Simulation summary

Compound & Space group & System & Functional & Remark & Result \\
\hline
WMo$_{4}$Al & P$\bar{1}$ & - & GGA-PBEsol & - & Debye temperature derived from elastic moduli 437.1 K \\
SrMg$_{2}$Au(110) surface & Cmcm & 8.2-Å-thick slab & GGA-PBEsol & doubtful & density of states within about 0.2 eV of the Fermi energy 0.786 states/eV per atom \\